First-principles data

Calculations on the reaction Ir(C2H4)2(Cp)* → Ir(C2H4)2* + (Cp)* on Ir(111) precovered with 5.0 O per nm² (surface cell area 1.61 nm²) with rev-vdW-DF2 (remark: this method missed its lab check on clean surfaces' barriers; the saddle is mainly another motion than the bond's breaking) yield an activation energy (E_a) relative to the adsorbed reactant state of 1.05 eV. Calculations on the reaction SiF3CH3* → CH3* + SiF3* on Co/Si-terminated CoSi2(110) with rev-vdW-DF2 (remark: this method missed its lab check; DFT didn't follow the whole path) yield an activation energy (E_a) relative to the adsorbed reactant state of 0.98 eV and a transition-state energy relative to the gas-phase reactant of 0.69 eV. With optB88-vdW//rev-vdW-DF2, we obtain for the AlF–H bond-breaking step AlHF* → AlF* + H* on Al-terminated D023-ZrAl3(110) (remark: the same calculation in rev-vdW-DF2 missed its lab check) an activation energy (E_a) relative to the adsorbed reactant state of 0.39 eV. Calculations on the reaction acac* → CH3C(CH)O* + CH3CO* on Al/Cu-terminated η2-CuAl(001) (axes b < c < a) (acac: acetylacetonate) with rev-vdW-DF2 (remark: this method missed its lab check) yield an activation energy (E_a) relative to the adsorbed reactant state of 0.48 eV. With RPBE//rev-vdW-DF2, we obtain for the reaction ScCp3* → ScCp2* + (Cp)* on Al/Sc-terminated Al3Sc(111) precovered with 2.5 (Cp) per nm² (surface cell area 2.03 nm²) (remark: the surface itself rearranges; an adsorbed state may be short-lived; only an estimate, as no saddle converged; the reactant is unbound in this method, so this means little) an activation energy (E_a) relative to the adsorbed reactant state of 0.96 eV. Calculations on the Mo–(CH3)3CN bond scission step Mo((CH3)3CN)2(N(CH3)2)2* → Mo((CH3)3CN)(N(CH3)2)2* + (CH3)3CN* on an Mo(321) surface carrying 7.8 O atoms nm⁻² (surface cell area 1.67 nm²) with rev-vdW-DF2 (remark: this method missed its lab check on clean surfaces' barriers; the layer rearranges into a higher form than its reference, and a lower one may exist; it may split as it lands) yield an activation energy (E_a) relative to the adsorbed reactant state of 0.54 eV. With r2SCAN+rVV10//rev-vdW-DF2, we obtain for the reaction AlH3(N(CH3)3)* → AlH3* + N(CH3)3* on Al/Ir-terminated IrAl(110) precovered with 3.9 Al per nm² (surface cell area 1.02 nm²) (remark: the same calculation in rev-vdW-DF2 missed its lab check on clean surfaces' barriers; the surface itself rearranges; the barrier may be far too high, as the path may not begin at the reactant's lowest pose; only an estimate, as no saddle converged) an activation energy (E_a) relative to the adsorbed reactant state of 0.89 eV. With RPBE//rev-vdW-DF2, we obtain for the reaction RuCl2(CO)3* → RuCl2(CO)2* + CO* on Ru/Si-terminated CsCl-type RuSi(110) precovered with 3.1 N(CH3)2 per nm² (surface cell area 0.97 nm²) (remark: the surface itself rearranges; the layer rearranges into a higher form than its reference, and a lower one may exist; further bonds break past the saddle) an activation energy (E_a) relative to the adsorbed reactant state of 0.43 eV, a transition-state energy relative to the gas-phase reactant of 0.23 eV and a transition-state energy relative to that on the clean surface, both referenced to the gas phase of 1.06 eV. With RPBE//rev-vdW-DF2, we obtain for CH3NH2* → CH3NH* + H*, Al/Cu-terminated θ-CuAl2(101) an activation energy (E_a) relative to the adsorbed reactant state of 1.12 eV and a transition-state energy relative to the gas-phase reactant of 0.56 eV. Calculations on the reaction RhO(MeCp)* → Rh(MeCp)* + O* on Rh(100) with rev-vdW-DF2 (remark: this method missed its lab check; a bond is so stretched that an adsorbate may be little more than its pieces) yield an activation energy (E_a) relative to the adsorbed reactant state of 0.34 eV. With r2SCAN+rVV10//rev-vdW-DF2, we obtain for the reaction acac* → CH3C(CH)O* + CH3CO* on Al/Ru-terminated RuAl(110) (acac: acetylacetonate) (remark: the same calculation in rev-vdW-DF2 missed its lab check; the slab's lower magnetic state isn't used) an activation energy (E_a) relative to the adsorbed reactant state of 0.77 eV. With optB88-vdW//rev-vdW-DF2, we obtain for CF4* → CF3* + F* on Co(0001) (remark: the same calculation in rev-vdW-DF2 missed its lab check) an activation energy (E_a) relative to the adsorbed reactant state of 1.46 eV and a transition-state energy relative to the gas-phase reactant of 1.25 eV.